diamond(111), with one H on each top C atom, after adsorbing 1.1 HF per nm², periodic surface cell, 0.88 nm² in area by r2SCAN+rVV10 (remark: a rebuilt layer, which a real surface needn't reach; from a provisional projection; this coverage is unstable against its neighbours, or a lower structure was missed) → mean ICOHP of the intact back bonds to C before the modification (surface C bonded to 1 F of the added atoms) -10.78 eV, mean ICOHP of the intact back bonds to C after the modification (surface C bonded to 1 F of the added atoms) -10.27 eV